[harmonic transition-state theory on RPBE//rev-vdW-DF2] surface reaction MoO2Br2_ads → MoOBr2_ads + O_ads on Mo(110) with 10.7 × 10¹⁴ cm⁻² of preadsorbed NH, slab cell with a surface area of 1.12 nm² (remark: the barrier may be far too high, as the path may not begin at the reactant's lowest pose; the layer rearranges into a higher form than its reference, and a lower one may exist; may be too fast, as any rise to the separated fragments isn't counted): log10 of the unblocked reaction probability per gas-surface encounter at 300 °C (no blocking by the layer) = -8.4
[harmonic transition-state theory on RPBE//rev-vdW-DF2] the reaction Ru(acac)3* → Ru(acac)2* + acac* on Ru(0001) precovered with 12.6 Si per nm², 1.59 nm² cell, acac: acetylacetonate (remark: the layer has a lower arrangement that the search missed; the search may have missed a lower arrangement of the layer; the path may rise further; only an estimate, as no saddle converged; may be too fast, as any rise to the separated fragments isn't counted): base-10 logarithm of the reactive sticking coefficient at 300 °C = -26.6